Simulation summary

Formula	Symmetry	System	Theory	Result
Cu2NiSn4 (001)	C2/m, no. 12	film thickness 5.1 Å	HSE06	calculated energy gap 0.00 eV
BaBiCaCuO5	P4mm, no. 99	N_O (4-fold site), substituted fraction x = 1/20	PBEsol	N(E) within ~0.4 eV of EF 0.196 states/eV per atom